DFT results

According to LAK, TlAgMnSnI6 (#146) has a total magnetic moment per atom of 0.50 μB/atom.
At the HSE03 level, the Mn-Pd-Au compound MnPd4Au (#2) shows a total magnetic moment per atom of 0.00 μB/atom.
At the DFT-PBEsol level, MnB4 (manganese tetraboride) (#71) ((100)-plane biaxial strain: +2.4%, cell clamped out of plane) shows a total magnetic moment per atom of 0.11 μB/atom.
At the hybrid DFT (HSE06) level, hafnium tantalum vanadium oxide (HfTaV2O6) (#146) (cell parameters taken from TiTaV2O6) shows a total magnetic moment per atom of 0.50 μB/atom.
At the DFT (r2SCAN) level, VSnO2 (R-3m) shows a total magnetic moment per atom of 0.48 μB/atom.
According to DFT-PBEsol, the Cr-Pt-Pb compound CrPt6Pb (#123) has a total magnetic moment per atom of 0.35 μB/atom.
According to DFT (r2SCAN), the Mn-In-Al compound MnIn2Al6 (#190) has a total magnetic moment per atom of 0.39 μB/atom.
According to HSEsol, LaCoNb2O7Br (#123) ((001)-plane biaxial strain: +1.5%, cell clamped out of plane) has a total magnetic moment per atom of 0.25 μB/atom.
According to DFT-PBEsol, Cu2MnGeSe4 (#121) has a total magnetic moment per atom of 0.59 μB/atom.
At the DFT (r2SCAN) level, IrCu2Ni (I4/mmm) shows a total magnetic moment per atom of 0.34 μB/atom.
At the LDA (VWN) level, the Mn-Pt-Al compound MnPt2Al (#65) ((010)-plane biaxial strain: +3%) (remark: not the ground state) shows a total magnetic moment per atom of 1.04 μB/atom.
At the optB86b-vdW level, the Mn-Fe-Pt-Ni compound MnFe4Pt3Ni4 (#47) shows a total magnetic moment per atom of 1.52 μB/atom.